Simulation summary

β-Si3N4(0001) with 6.0 NH2 and 6.0 NH per nm², C atom (in a molecule with no bond to the surface; bonded to 3 H and C; one of 4 alike) of intact adsorbed Zr(NEtMe)4, coverage 0.67 per nm²
functional: r2SCAN+rVV10
interatomic distance between bonded C and H atoms: 1.09 Å
C–C bond length: 1.53 Å
height above the topmost non-hydrogen atom of the adsorbate-free surface: 2.9 Å

OH-covered β-Ga2O3(010) (terminal hydroxyl density 5.8 nm⁻², bridging hydroxyl density 5.8 nm⁻²), C atom (in C9H21O3Ti; bonded to H, O and 2 C; C-O 1.44 Å, C-C 1.51 to 1.52 Å; one of 2 alike) of the adsorbed product of the step O-H* + Ti(OiPr)4 → O-Ti(OiPr)3* + iPrOH, surface concentration Γ = 0.73 nm⁻²
functional: r2SCAN+rVV10
remark: the product may have lower forms
interatomic distance between bonded C and H atoms: 1.09 Å
height above the topmost non-hydrogen atom of the adsorbate-free surface: 1.0 Å